r²SCAN+U+rVV10 gives K5MnZrNbO5F6 (P-421m, #113) a bulk modulus of 84 GPa.

r²SCAN+U predicts that MnGeO4 (Pmc21, #26) (remark: the magnetic order is undecided) has a net spin moment of 0.5 μ_B/atom.

DFT-r2SCAN predicts that NaCl-type SnP has a ρ of 5.81 g/cc, an atomization energy per atom of 3.32 eV/atom and an electronic density of states at the Fermi level N(EF) of 0.304 per eV per atom. As measured, it has a density of 5.86 g/cm³ (NaCl type, high-pressure phase quenched to ambient, powder X-ray diffraction).

r²SCAN+rVV10 gives Sr3BiN (P63/mmc, #194) (temperature: 300) a c-axis lattice thermal conductivity at 300 K from the Boltzmann transport equation with r2SCAN of 1.61 W/(m K).

HSE06 with independent particles, at long wavelengths gives LuBi3O6 (P21/c) (wavelength: 193) a HSE06 independent-particle refractive index in the long-wavelength limit of 2.32 and a static birefringence Δn (HSE06, IPA) of 0.038.

DFT-r2SCAN gives Mg2GeSe4 (Pnma) a κ_lat along the a axis at 300 K from the phonon Boltzmann equation in r2SCAN of 1.90 W/(m K), a b-axis lattice thermal conductivity at 300 K from the Boltzmann transport equation with r2SCAN of 2.62 W/(m K), a c-axis lattice thermal conductivity at 300 K from the Boltzmann transport equation with r2SCAN of 3.74 W/(m K), a mean free path above which phonons carry half of the heat at 300 K (Boltzmann transport, r²SCAN) of 37.9 nm, an isotopically pure average lattice thermal conductivity at 300 K (r2SCAN, BTE) of 2.80 W/(m K) and a proportion of heat-carrying phonon scattering due to four-phonon interactions in an r2SCAN BTE calculation at 300 K of 6.0 %.

r²SCAN+rVV10 gives CsAu3Ga4 (P4/mmm, #123) a shear modulus G of 13 GPa and a Young modulus of 34 GPa.

DFT-r2SCAN gives RhIr2 (Pnma, #62) a R(58.4 nm) from TDDFT of 30.0 %, a R(30.4 nm) from TDDFT of 2.95 %, a TDDFT absorption depth at 58.4 nm of 3.5 nm and a TDDFT absorption depth at 30.4 nm of 12.3 nm.